Computed values

When CdInSbS (space group R3m) is calculated with DFT (r2SCAN) (remark: without LO-TO splitting), the highest zone-center phonon frequency is 268 cm-1. We ran r2SCAN+D3(BJ) on HfTe₂ (space group P6₃mc) (remark: without LO-TO splitting) and found that its highest zone-center phonon frequency is 188 cm-1.